Computed values

crystal, space group, case, functional, result
Al4CuAg2Ir, "P3m1, #156", "(11-20) slab, thickness t = 4.2 Å", DFT-LDA, electronic density of states near the Fermi level (within about 0.2 eV) 0.528 states/eV per atom
NbHf4N4, "I4/m, #87", -, GGA-PBEsol, calculated band gap 0.00 eV